Q: What does N12 give for Be₂Hg₂Se₃Te (R3m) (remark: without LO-TO splitting)?
A: The top optical phonon is 556 cm-1.

Q: What does rVV10 give for Y4Ge2BrCl3 (Cm)?
A: The volume is 27.3 Å³/atom.

Task: estimate the LAK result for Sr2CaInO (P4/mmm) (remark: doubtful).
Answer: density of states within about 0.2 eV of the Fermi level 0.431 states/eV per atom

Q: What does EV93 give for BeCd₂SeTe₂ (P3m1)?
A: The theoretical band gap is 1.16 eV.

Q: What does DFT (PBEsol) give for CN₃RuTi₃ (Pmm2)?
A: The bulk modulus is 286 GPa.

Q: What does hybrid DFT (HSE06) give for Ag₂SiSnSr (I4mm)?
A: The volume is 23.0 Å³/atom.

Q: What does PET-OMat-S (machine-learned potential) give for Al₂NiY (Cmcm)?
A: The volume is 17.8 Å³/atom.

Task: estimate the MACE-MPA-0 (machine-learned potential) result for AlBaZn₂ (Fm3̄m).
Answer: volume 24.1 Å³/atom

Q: What does DFT (PBEsol) give for Fr2NbSeCl5 (I4mm) (+1.5% uniaxial strain along [001])?
A: The energy relative to the unstrained cell is 0.237 meV/atom and the uniaxial stress, positive in tension is 0.147 GPa.

Q: What does DFT (PBEsol) give for CaNiF6 (R-3) (+3% uniaxial strain along [1-100])?
A: The theoretical smallest direct gap is 1.580 eV.

Task: estimate the DFT (r2SCAN) result for Hf3MoZr2C2N4 (Amm2).
Answer: density of states within about 0.4 eV of the Fermi level 0.273 states/eV per atom, highest zone-centre vibration of the computed cell 619.7 cm⁻¹ and largest spin moment on one atom 0.977 μB

Task: estimate the PET-MAD-S 1.6 (machine-learned potential) result for Mg₆S₅Se (C2/m).
Answer: volume 18.1 Å³/atom